DFT results

At the N12 level, YNi$_2$CuGa$_4$ [R$\bar{3}$m, no. 166] shows an electronic DOS in a window of about ±0.2 eV centered on the Fermi energy of 0.417 states/eV per atom.
At the r²SCAN+D3(BJ)-ATM level, the In$_{Al}^{0}$ defect (site 4 of 5) in InAl$_5$P$_2$As$_4$ [P1, no. 1] (24-atom cell, μ$_i$ = μ$_i$(pure element)) shows a formation energy E$_f$ of 0.60 eV.
At the r²SCAN+D3(BJ) level, the Sc$_{Ba}$ defect in tetragonal BaO$_2$ (with 8.33% scandium) shows a net spin magnetisation per cell of 1 μ_B and a largest local magnetic moment (spin contribution) of 0.653 μ_B.
At the DFT (LDA) level, AuZnGe [F-43m] (remark: doubtful: it includes the strain energy of another functional's geometry) shows a formation energy from the elements of -0.09 eV atom⁻¹.